Computed values

Crystal & Space group & System & Functional & Remark & Substitution energy [eV] \\
\hline
CrRh & P4/mmm & Pd substituting for Rh, 1 in 16 & PET-OMat-S (machine-learned potential) & - & 0.33 \\
hafnium tantalum vanadium silicide (HfTaVSi6) & No. 3 & As_Si defect (next to 1 Hf, 5 Si, 1 Ta and 3 V), 1 in 24 & DFT-HSE06 & - & 0.19 \\
HfPd2In intermetallic & No. 123 & Pb_In defect, under +1.6% of biaxial strain in the (001) plane (on the ordered crystal's own axes), 1 in 8 & optPBE-vdW & doubtful: it includes the strain energy of another functional's geometry & 0.41 \\
Ti2NbAl3 intermetallic & No. 164 & W_Nb defect, 1 in 6 & DFT (LDA) & doubtful: it includes the strain energy of another functional's geometry & 0.19 \\